First-principles data

Calculations on half-Heusler LiAlSi with PET-MAD-S 1.6 (machine-learned potential) yield a formation energy of -0.24 eV per atom.

With rSCAN, we obtain for CaNiGe [P4/nmm] (remark: doubtful: it includes the strain energy of another functional's geometry) a formation energy of -0.56 eV per atom.

Calculations on Hf3ScAg4 [I4mm] with r²SCAN+SOC yield a formation energy of -0.12 eV per atom.

Calculations on Ga3AlAs4 [P3m1] with PBEsol yield a formation energy of -0.34 eV per atom.

With HSE06, we obtain for Ba2ZnO2Br2 [C2/m] a formation energy of -2.30 eV per atom.

With r²SCAN+SOC, we obtain for KAu2 [Imma] a formation energy of -0.23 eV per atom.

Calculations on Cs2H2S [I4/mmm] with LDA yield a formation energy of -0.76 eV per atom.

Calculations on TaNbSi2As2 [P4mm] with rev-vdW-DF2 yield a formation energy of -0.53 eV per atom.

With PBEsol, we obtain for In2GaAsBi2 [Imm2] a formation energy of 0.00 eV per atom.

Calculations on MnInSn [Pmmm] with LDA (remark: doubtful: it includes the strain energy of another functional's geometry) yield a formation energy of 0.17 eV per atom.

Calculations on Co4AsP3SeS3 [R3] with r2SCAN yield a formation energy of -0.52 eV per atom.

With MACE-MPA-0 (machine-learned potential), we obtain for Zr2MoTiSi4 [Pm] a formation energy of -0.71 eV per atom.